{"compound": "reaction Ru(CH3C(CH)CHC(CH2)CH3)(EtCp)* → Ru(EtCp)* + CH3C(CH)CHC(CH2)CH3* on Ru(10-15)", "method": "rev-vdW-DF2", "remark": "this method missed its lab check; no saddle, as the path falls straight to the products", "energy of the proposed path's top above the adsorbed reactant [eV]": 1.08}
{"compound": "non-symmetric (9 -1 2)/(0 1 -5) boundary between C11b WSi2 crystallites misoriented by 91°", "method": "PBEsol with spin–orbit coupling + Landauer transport", "remark": "the same calculation in r2SCAN missed its lab check on pure metals' clean boundaries; a lower structure may exist; sensitive to the cell, as the crystal has few channels", "specific resistance [fΩ m²]": 12.3, "mean electron reflection probability (incident from the (9 -1 2) grain) [%]": 60.8, "mean electron reflection probability (incident from the (0 1 -5) grain) [%]": 68.1, "Landauer conductance per area [×10¹⁵ S/m²]": 0.05232}
{"compound": "freestanding Hf0.5Zr0.5O2 membrane with (100) faces and 3 cation layers, derived from the polar oIII polymorph (Pca2_1)", "system": "polar axis c, Hf and Zr in alternate planes, bare, faces named by its polarization as cut", "method": "r2SCAN+rVV10", "remark": "not checked against measurements; the film left that phase as it relaxed, and what it became depends on the search; the k-mesh can miss a band edge", "ionisation energy (polarization's positive face) [eV]": 7.56, "ionisation energy (polarization's negative face) [eV]": 7.57, "electron affinity (polarization's positive face) [eV]": 3.43, "electron affinity (polarization's negative face) [eV]": 3.44, "calculated band gap (counting any surface states) [eV]": 4.1}
{"compound": "NHN(ads) → NH(ads) + N(ads) on the W(110) surface", "method": "RPBE//rev-vdW-DF2", "remark": "not checked against measurements", "reaction energy (each species adsorbed separately) [eV]": -2.28}
{"compound": "IrF4", "space_group": "Fdd2", "method": "rev-vdW-DF2", "remark": "not checked against measurements; open d shells are described poorly without a U", "harmonic free energy of formation at 200 °C (from solid Ir and F2 gas at 1 bar) [eV/atom]": -1.103, "harmonic free energy of formation at 300 °C (from solid Ir and F2 gas at 1 bar) [eV/atom]": -1.039, "harmonic free energy of formation at 400 °C (from solid Ir and F2 gas at 1 bar) [eV/atom]": -0.976}
{"compound": "RuAl", "space_group": "No. 221", "system": "surface step with line direction [001] on the (110) plane, unreconstructed, one layer high, from the vicinal (320) surface with terraces 10.5 Å wide, second lowest-energy edge termination in PBEsol at midway chemical potentials, whose least coordinated atom is Ru with 8 neighbours, with 0.5 fewer Al atoms per period than the crystal and its terraces would have", "method": "DFT (PBEsol)", "remark": "such dipoles came out smaller than the few measured ones", "step dipole moment per period (positive if it lowers the work function) [D]": 0.147}
{"compound": "H + P system (two neutral atoms in free space)", "system": "lowest electronic state found, relative to the separate atoms", "method": "scalar-relativistic LDA", "remark": "not checked against measurements", "interaction energy (1.2 Å apart) [eV]": -2.808}
{"compound": "cyclo-[CCCHCHCH] on Al-terminated Al3Ta(110)", "method": "r2SCAN+rVV10//rev-vdW-DF2", "remark": "the same calculation in rev-vdW-DF2 missed its lab check", "formation energy (against CH4(g) and H2(g)) [eV]": 7.05}
{"compound": "amorphous oxide with a metal composition of In:Ga:Zn = 4:2:3", "system": "O atom (of a hydroxyl; neighbours Zn at 2.10 Å (which has 4 O), In at 2.16 Å (6 O), In at 2.25 Å (6 O); H at 0.989 Å; 0.99 Å from the defect) at interstitial H (charge +1; as a hydroxyl; nearest metals Zn at 2.4 Å, Zn at 2.5 Å, Ga at 2.6 Å, In at 2.7 Å and In at 2.8 Å)", "method": "HSE06 on r2SCAN geometries", "remark": "such values missed their lab check; a learned potential made the glass", "quadrupole coupling C_Q of ¹⁷O [MHz]": -4.58, "field-gradient asymmetry η": 0.39}
{"compound": "uncovered (0001) face of cobalt", "system": "Cl atom (bonded to 3 Co of the surface) of reacted AlMe2Cl (split into CH3Al (on Co), CH3 (on Co) and Cl (on Co)), coverage 1.19 per nm²", "method": "RPBE ΔSCF on r2SCAN+rVV10 geometries", "remark": "not checked against measurements; other products may be lower", "core-level Cl 2p3/2 binding-energy shift (relative to Cl bonded to Al in gaseous AlMe2Cl, after adding the adsorbate-free surface's work function) [eV]": -1.76}
{"compound": "a-Ta3N5", "method": "r2SCAN on r2SCAN+rVV10 cells", "remark": "a learned potential made the glass", "static dielectric constant": 42.15, "electronic dielectric constant": 8.98}
{"compound": "alpha-quartz SiO2", "system": "B substitutional on Si complexed with a N substitutional on O, charge -1, spin 1/2, about C1 symmetry, nucleus: O with 2 Si at 1.60 to 1.63 Å, 2.73 Å from the atom with the most spin, the higher in isotropic coupling's size of 2 such", "method": "DD-PBE0 on HSE06 geometries", "isotropic ¹⁷O hyperfine coupling a [MHz]": -6.31, "axial ¹⁷O hyperfine coupling b (A∥ = a + 2b) [MHz]": -4.61, "quadrupole coupling eQVzz/h of ¹⁷O [MHz]": -5.44, "net spin on the atom (in its Voronoi cell) [electrons]": 0.024}
{"compound": "a-InGaZnO4 obtained at a quenching rate of 3 K ps⁻¹", "system": "O atom (bonded to 2 In and 1 Ga at 1.86 to 2.08 Å), defect-free, quenched sample 7", "method": "LAK on r2SCAN geometries", "remark": "such values missed their lab check; a learned potential made the glass", "quadrupole coupling C_Q of ¹⁷O [MHz]": 4.28}
{"compound": "polar orthorhombic (Pca21) ZrO2 with Al on 3.12% of the cation sites and F on 1.56% of the anion sites", "system": "stress-free, one quasi-random Zr31AlO63F cell, single domain, axis 1 the long one and 3 along the polarization as counted from fluorite", "method": "r2SCAN+rVV10", "remark": "not checked against measurements", "elastic constant C44 [GPa]": 85, "elastic constant C55 [GPa]": 83, "elastic constant C66 [GPa]": 118}
{"compound": "MgO", "space_group": "No. 225", "system": "interstitial Li, in the lowest form on its migration path", "method": "DFT (r2SCAN)", "remark": "not checked against measurements", "isotropic principal value of the elastic dipole (positive if it expands the crystal) (charge +1, Fermi level at the valence band top) [eV]": 9.1}
{"compound": "clean Al-adatom-reconstructed AlN(0001)-2×2", "system": "reaction H2(g) → H* + H* (dissociative adsorption; H goes to the Al rest atom and H to the Al adatom) at an adatom and the nearest rest atom (bare Al and bare Al), 1.00 nm² cell", "method": "r2SCAN+rVV10", "zero-point correction to the activation barrier (from the adsorbed state) [eV]": -0.09, "zero-point correction to the transition-state energy (relative to the separated reactants) [eV]": 0.04, "zero-point correction to the adsorption energy before reaction [eV]": 0.13, "zero-point correction to the reaction energy (from the separated reactants to the product) [eV]": 0.14}
{"compound": "Li + Cd system (two neutral atoms in free space)", "system": "lowest electronic state found, classical scattering by the repulsive part of the potential, by centre-of-mass energy", "method": "scalar-relativistic Hartree-Fock", "remark": "not checked against measurements", "momentum-transfer cross section (at 100 eV) [Å²]": 2.15, "momentum-transfer cross section (at 300 eV) [Å²]": 1.10, "momentum-transfer cross section (at 1000 eV) [Å²]": 0.464, "momentum-transfer cross section (at 3000 eV) [Å²]": 0.186}
{"compound": "third activated complex of the reaction in which an aqueous HF2⁻ ion breaks the indium–phosphorus bond of the InP model compound In(OH)2(H2O)-PH2", "system": "3 further explicit waters, etchant at 1 mol/L, a path on which the metal first binds the new group; at this point: In-P breaks", "method": "ωB97M-V/SMD//B3LYP-D4", "In-P Wiberg bond order (bond to the leaving group)": 0.11, "intrinsic atomic orbital charge on the central In [e]": 1.58, "intrinsic atomic orbital charge on the leaving P [e]": 0.07}
{"compound": "amorphous Si3N4 with surface densities of 4.3 NH2 and 4.3 NH per nm²", "system": "reaction N-H* + HfCp(OMe)3 → N-Hf(C5H5)(OMe)2* + MeOH (HfCp(OMe)3 = (cyclopentadienyl)trimethoxohafnium) at a full inhibitor layer of acetylacetone (enol) (bound by Hacac + NH2* → C5H7O2* + NH3; 3.4 per nm²), 1.16 nm² cell", "method": "ωB97M-V//r2SCAN+rVV10", "remark": "not checked against measurements; from a constrained structure, not a true saddle; its edge-sharing tetrahedra may be unusually reactive; one patch of a glass that a learned potential made; the slab has a lower form", "transition-state energy (relative to the separated reactants) [eV]": 3.49, "activation barrier (from the adsorbed state) [eV]": 4.42, "shift of the transition-state energy by the inhibitor (inhibited less uninhibited surface, each at its best site) [eV]": 4.10}
{"compound": "amorphous oxide with a metal composition of In:Ga:Zn = 1:2:1", "system": "O atom (bonded to 2 Ga and 1 Zn; 3.34 Å from the defect) at an O vacancy holding one H (charge -1; as H on metal; the missing O was bonded to 3 In and 1 Ga; nearest metals Ga at 2.3 Å, In at 2.3 Å, In at 2.4 Å, In at 2.5 Å and Zn at 3.1 Å)", "method": "HSE06 on r2SCAN geometries", "remark": "such values missed their lab check; a learned potential made the glass; it may ionize in a larger cell; metals trap two of the electrons, and in HSE06 such forms are almost never as stable as charge +1; includes a lasting rearrangement of the glass", "quadrupole coupling C_Q of ¹⁷O [MHz]": 5.53}
{"compound": "gas-phase dissociative electron attachment e⁻ + GaMeCl → GaMe + Cl⁻", "method": "B2GP-PLYP-D3(BJ)//ωB97X-D3(BJ)", "remark": "not checked against measurements", "thermochemical threshold energy at 0 K [eV]": -0.58}
{"compound": "Si0.75Ge0.25(001) 2×1 surface with spectator H adatoms away from the reaction site, its in-plane lattice fixed to that of Si (−1.0% strain)", "system": "reaction SiH2Cl2(g) → SiH2Cl* + Cl* (dissociative adsorption) at the two atoms of one dimer (bare Ge and bare Ge), 2.36 nm² cell", "method": "HSE06-D3(BJ)//r2SCAN+rVV10 with a ωB97M-V cluster correction", "remark": "not checked against measurements; one random arrangement of the alloy", "adsorption energy before reaction (negative if bound) [eV]": -0.53, "reaction energy (from the separated reactants to the product) [eV]": -1.74}
{"compound": "SnO2 (P42/mnm) with Hf on 2.08% of the Sn sites (5.7×10²⁰ cm⁻³)", "system": "periodic array of neutral dopants, at the undoped r2SCAN lattice, no spin-orbit coupling", "method": "LAK on r2SCAN geometries", "remark": "not checked against measurements", "shift of the valence band edge on doping (aligned at the host's cores) [eV]": 0.000, "spectral weight kept by the valence band edge [%]": 100, "share of the valence band edge on Hf [%]": 0.0, "shift of the conduction band edge on doping (aligned at the host's cores) [eV]": 0.074, "spectral weight kept by the conduction band edge [%]": 98, "share of the conduction band edge on Hf [%]": 0.4}
{"compound": "Hf0.5Zr0.5O2 (polar orthorhombic, Pca2_1) co-doped with La on 3.12% and Al on 3.12% of cation sites, with charge-compensating vacancies on 1.56% of the O sublattice", "system": "stress-free, one quasi-random Hf15Zr15LaAlO63 cell", "method": "hybrid DFT (HSE06)", "remark": "not checked against measurements", "lattice constant a [Å]": 5.256, "lattice constant b [Å]": 5.038, "lattice constant c [Å]": 5.093}